Simulation summary

Task: estimate the r2SCAN+rVV10 result for Sr3GaAs3 (space group Cmce).
Answer: dNN(Ga–As) 2.49 Å, dNN(Sr–Ga) 3.11 Å and dNN(Sr–As) 3.15 Å